{"compound": "CaLaPt2Zn2", "space_group": "#164", "method": "MACE-MPA-0 (machine-learned potential)", "K0 [GPa]": 61}
{"compound": "SnPbBe2SeTe3", "space_group": "#6", "method": "r²SCAN", "volume per atom [Å3/atom]": 28.3}
{"compound": "SrHg3Ga", "space_group": "#107", "method": "r²SCAN", "ΔEf [eV/atom]": -0.37}
{"compound": "CaAsPN4", "space_group": "#9", "method": "r2SCAN50+SOC", "calculated smallest direct gap [eV]": 7.910}
{"compound": "KHI2", "space_group": "#140", "method": "MACE-MPA-0 (machine-learned potential)", "ΔEf [eV/atom]": -0.89}
{"compound": "Cd3HgSTe3", "space_group": "#156", "method": "PBEsol", "K0 [GPa]": 44}
{"compound": "TaNi4Cu", "space_group": "#216", "method": "r2SCAN+SOC", "calculated band gap [eV]": 0.00}
{"compound": "Ti2TaNbRu4", "space_group": "#123", "method": "PBEsol", "intrinsic resistivity at 300 K [μΩ-cm]": 50.1}
{"compound": "GaAl2PAs2", "space_group": "#156", "method": "HSE06", "calculated band gap [eV]": 1.94}
{"compound": "Pb4AsSbBr2", "space_group": "#10", "method": "OFR2", "volume per atom [Å3/atom]": 31.3}
{"compound": "4H-silicon carbide", "method": "HSE03", "calculated band gap [eV]": 2.94, "experiment": "band gap 3.26 eV (4H, 300 K)"}
{"compound": "RhCu", "space_group": "P4/nmm", "method": "r2SCAN+SOC", "DOS within ~0.2 eV of EF [states/eV per atom]": 0.946, "Fermi velocity averaged over the Fermi surface [10⁵ m/s]": 2.938}